Computed values

Within r2SCAN+D3(BJ)-ATM, the (010) surface plane of MgZn₄Se₄Te in Imm2, #44 (8.2-Å-thick slab) is found to have a VBM depth below vacuum of 5.71 eV.

A nanosheet of Sb₂STe₂ in P2/m, #10 (1-layer-thick film) was studied in r2SCAN+D3(BJ), where its VBM depth below vacuum equals 5.25 eV.

The (11-20) surface plane of In₃GaPSb₃ in R3m, #160 (4.4-Å-thick slab) was studied in GGA-PBEsol, where its VBM depth below vacuum equals 4.95 eV.

The (10-10) surface of Li4BaBi2 in R-3m (5.6 Å film) was studied in DFT-LDA (remark: doubtful: the cells may differ in a second way, such as a distortion that only some of them made, so their differences needn't come from the stated change), where its VBM depth below vacuum equals 3.28 eV.

Within GGA-PBEsol, the (010) surface plane of Al₃B₂P₄As in Cm, #8 (7.1-Å-thick slab) is found to have a VBM depth below vacuum of 5.41 eV.

The (010) surface plane of InGaBP₃ in Cm, #8 (7.3-Å-thick slab) was studied in HSE06 hybrid DFT, where its VBM depth below vacuum equals 5.64 eV.

The (010) surface plane of MgCdS₂ in Pmmn, #59 (10.6-Å-thick slab) was studied in SCAN+rVV10, where its VBM depth below vacuum equals 5.64 eV.

Within HSE06+D3, a sheet of Sn3S4Se2 in R3 (1 layer) (remark: doubtful) is found to have a VBM depth below vacuum of 6.91 eV.

The (010) surface plane of scandium(III) telluride in P2₁/m, #11 (8.1-Å-thick slab) was studied in GGA-PBEsol, where its VBM depth below vacuum equals 5.43 eV.

Within TM, the (010) surface plane of GaAl₃P₂Sb₂ in Cm, #8 (4.1-Å-thick slab) is found to have a VBM depth below vacuum of 5.47 eV.

Within r2SCAN+D3(BJ), a nanosheet of AsSeCl in C2/m, #12 (2L) is found to have a VBM depth below vacuum of 6.18 eV.

Within sX-LDA, the (001) surface plane of barium tellurate in P2₁/c, #14 (13.5-Å-thick slab) is found to have a VBM depth below vacuum of 6.71 eV.

Within r2SCAN meta-GGA, the (11-20) surface plane of CaZrNi₂Sb₂ in R3m, #160 (8.7-Å-thick slab) is found to have a VBM depth below vacuum of 3.79 eV.

Within r2SCAN+rVV10, a sheet of γ-InSe in R3m (2 layers) is found to have a VBM depth below vacuum of 5.92 eV.

Within GGA-PBEsol, the (010) surface of Ag2HgSnS3Te in Cm (12.3 Å film) is found to have a VBM depth below vacuum of 5.75 eV.

A nanosheet of HfPt₄S₄Se₆ in C2/m, #12 (1-layer-thick film) was studied in rVV10, where its VBM depth below vacuum equals 5.82 eV.

The (100) surface plane of Mg₂HgZnS₄ in I-42m, #121 (8.5-Å-thick slab) was studied in HISS+SOC, where its VBM depth below vacuum equals 6.66 eV.

Within r2SCAN+D4, a nanosheet of Sb₄STe₅ in Cm, #8 (2L) (remark: doubtful) is found to have a VBM depth below vacuum of 4.65 eV.

The (010) surface of MgCdSSe in Cm (6.3 Å film) was studied in r2SCAN meta-GGA, where its VBM depth below vacuum equals 6.25 eV.

Within r2SCAN+rVV10, the (10-10) surface plane of Rb₂LiRhBr₆ in P-3m1, #164 (12.6-Å-thick slab) is found to have a VBM depth below vacuum of 5.55 eV.

The (100) surface of FrLiZnPo2 in I-4m2 (4.6 Å film) was studied in HSE06 hybrid DFT, where its VBM depth below vacuum equals 4.91 eV.

The (010) surface plane of Cu₂GeO₃ in Cc, #9 (5.3-Å-thick slab) was studied in r2SCAN meta-GGA, where its VBM depth below vacuum equals 6.26 eV.

Within GGA-PBEsol, the (111) surface of vacancy-ordered double perovskite Cs2TeCl6 in Fm-3m (6.0 Å film) is found to have a VBM depth below vacuum of 6.01 eV.

The (10-10) surface plane of silver aluminum selenide in R-3m, #166 (6.4-Å-thick slab) was studied in HSE06 hybrid DFT, where its VBM depth below vacuum equals 5.19 eV.

The (010) surface plane of Al₂AsSb in Pmc2₁, #26 (14.4-Å-thick slab) was studied in r2SCAN meta-GGA, where its VBM depth below vacuum equals 4.99 eV.

Within HSE06+D3(BJ), a nanosheet of CaSn₂S₅ in Pmmn, #59 (1-layer-thick film) is found to have a VBM depth below vacuum of 6.96 eV.

Within GGA-PBEsol, the (110) surface of NaCaCoH6 in F-43m (4.9 Å film) is found to have a VBM depth below vacuum of 4.51 eV.

The (010) surface plane of GaAlTe₃ in Cc, #9 (6.3-Å-thick slab) was studied in HLE17, where its VBM depth below vacuum equals 6.33 eV.

The (100) surface plane of YSc₂Sb₃ in I4/mmm, #139 (4.2-Å-thick slab) was studied in r2SCAN+SOC, where its VBM depth below vacuum equals 4.63 eV.

Within HSE06+D3, a nanosheet of Hf₂ZrS₄Se₂ in C2, #5 (2L) is found to have a VBM depth below vacuum of 6.67 eV.

A (110)-cut slab of FrTlCl₃ (thickness of about 8 Å, with substitution of the outermost Cl by I) was studied in r2SCAN meta-GGA, where its VBM depth below vacuum equals 5.60 eV.

The (110) surface plane of lithium metasilicate in Cmc2₁, #36 (4.7-Å-thick slab) was studied in HSE06@PBE, where its VBM depth below vacuum equals 6.92 eV.